Computed values

TiCo2Pt (P4/mmm) by EAM (force field) (remark: doubtful: it relaxed to a cell whose proportions differ from the given one's by over 8%) => bulk modulus 194 GPa
S2Se2VW (P-6m2) by HSE06+D3(BJ) => calculated band gap 0.4 eV
tetragonal Al<sub>3</sub>P<sub>2</sub>As (I-4m2), +3% biaxial strain in the (001) plane by r2SCAN => lattice constant a 4.035 Å, lattice constant c 16.11 Å, density 2.758 g/cm³, mean distance to the nearest neighbour 2.414 Å, shortest distance from As to its first shell of neighbours 2.460 Å, longest distance from As to its first shell of neighbours 2.460 Å
cubic RhNbGe (F-43m), +1.5% uniaxial strain along [110], other dimensions held by r2SCAN => mean distance to the nearest neighbour 2.577 Å, shortest distance from Ge to its first shell of neighbours 2.578 Å, longest distance from Ge to its first shell of neighbours 2.593 Å
tetragonal ZnLaGe<sub>3</sub> (I-4m2) by PBEsol (remark: without LO-TO splitting) => highest zone-center phonon 187 cm-1
trigonal Rh<sub>9</sub>Cr<sub>2</sub>V (P-3m1) by PBEsol => formation energy -0.2 eV/atom
hexagonal Rh<sub>2</sub>Mo (P6<sub>3</sub>/mmc) by r2SCAN => volume 15 Å³/atom
rhombohedral Zr<sub>3</sub>S<sub>5</sub>Se (R3) by r2SCAN+D3(BJ) => lowest optical phonon at the zone centre (negative if imaginary) 65.60 cm⁻¹